* Ti2Pd2Cu2InAl in P-4m2: r2SCAN Cu quadrupolar coupling magnitude 4.41 MHz, highest-frequency Cu NQR line 2.43 MHz, indium electric field gradient (V_zz) 1.05 ×10²¹ V/m², η_Q(In) 0.00, In quadrupolar coupling magnitude 19.6 MHz, highest-frequency In NQR line 3.27 MHz
* La2ScS3 in P-3m1: r2SCAN Sc quadrupolar coupling magnitude 1.02 MHz, highest-frequency Sc NQR line 0.218 MHz